DFT results

We ran HSE06 on ordered Cs0.5Na0.5Sn in C2/c and found that its computed E_gap is 1.1 eV.

When Lu2TeO6 in P21212 is calculated with r2SCAN+rVV10, the E_f is -2.8 eV atom⁻¹.

When cesium cobalt sulfide (CsCo2S2) in I4/mmm (double counting: fixed, kelvin: 600) is calculated with PBEsol+DMFT at 600 K with a fixed double counting, the relative DMFT spectral weight of the magnetic ions at the poorer gap edge (taken as 0 for no gap or a gap set by a wide band) is 0.0 % and the DMFT lasting moment m averaged over the Co sites is 1.4 μB.

When lanthanum praseodymium iron oxide (La3PrFe4O12) in Pm is calculated with r2SCAN linear response, the linear-response magnon bandwidth W is 103 meV, the Weiss temperature from linear-response exchange parameters is -826 K and the linear-response magnon speed is 36.1 km s⁻¹.

Measurements on MnAl (L1_0, P4/mmm) find a saturation magnetisation of 0.704 T. Measurements on MnAl (τ, P4/mmm) find an ordered moment of 1.94 μB (for Mn). When tau-MnAl in P4/mmm is calculated with r2SCAN, the max. atomic moment is 3.16 μB, the net magnetization is 0.00 T, the magnitude of the spin polarization at the Fermi level is 0.0 % and the energy by which FM order is favored over the best competing order is -48 meV per magnetic atom.

We ran HSE06 on potassium cobalt fluoride (KCo2F6) in F-43m and found that its magnetization M is 0.0 Bohr magnetons per atom.

When chromium fluoride (Cr2F5) in Cmmm is calculated with r2SCAN+U, the computed minimum direct energy gap is 2.96 eV.

When tungsten iron boride (WFeB) in Pnma (without spin polarization) is calculated with r2SCAN, the bulk elastic modulus is 356 GPa.